DFT results

| Crystal | Symmetry | Case | Theory | Remark | Result |
|---|---|---|---|---|---|
| W5MoN6 | Imm2 | - | r²SCAN | - | density of states within about 0.4 eV of the Fermi energy 0.383 states/eV per atom |
| TaNbCo4 | R-3m | -3% uniaxial strain along [1-100] | GGA-PBEsol | - | density of states within about 0.4 eV of the Fermi energy 1.442 states/eV per atom; degree of spin polarisation around E_F -2.14 %; maximum spin magnetic moment on a single atom 0.137 μ_B; energy difference ΔE with respect to the unstrained lattice 13.24 meV/atom; uniaxial stress σ (positive in tension) -11.57 GPa |
| PtNi₃Si₄ | P2₁ | - | GGA-PBE | - | density of states within about 0.4 eV of the Fermi energy 0.296 states/eV per atom |
| RuCuAl₂ | P4mm | - | revTPSS | - | density of states within about 0.4 eV of the Fermi energy 0.320 states/eV per atom |
| Cu₃GeO₄ | C2/m | in the Sn₃GeO₄ lattice | PBE+U | - | density of states within about 0.4 eV of the Fermi energy 0.369 states/eV per atom |
| Ba₂CoS₂Br₂ | I4/mmm | ferromagnetic order | revPBE | - | density of states within about 0.4 eV of the Fermi energy 0.544 states/eV per atom; degree of spin polarisation around E_F -80.49 %; maximum spin magnetic moment on a single atom 1.873 μ_B |
| Ti₃Ta₃Al₂C₄ | P3m1 | - | GGA-PBE | - | density of states within about 0.4 eV of the Fermi energy 0.362 states/eV per atom |
| WN | P63mc | - | GGA-PBE | - | density of states within about 0.4 eV of the Fermi energy 0.394 states/eV per atom |
| NbMo₃S₇Se | Pm | (001) biaxial strain, ε = +1.5% | r2SCAN+rVV10 | - | density of states within about 0.4 eV of the Fermi energy 0.266 states/eV per atom |
| Pb₆C₅Ge | Pmm2 | - | r²SCAN | - | density of states within about 0.4 eV of the Fermi energy 0.107 states/eV per atom |
| MnFe₂Co₄Ni₅ | Pmmm | uniaxial [001] strain of +3.6% | LDA | - | density of states within about 0.4 eV of the Fermi energy 1.216 states/eV per atom; degree of spin polarisation around E_F -12.21 %; maximum spin magnetic moment on a single atom 2.606 μ_B |
| VTaC₂ | P-6 | (11-20) biaxial strain, ε = +2.4% | GGA-PBE | doubtful: the average over energy may be far from the value at the Fermi level itself, and can even change the other way | density of states within about 0.4 eV of the Fermi energy 0.504 states/eV per atom |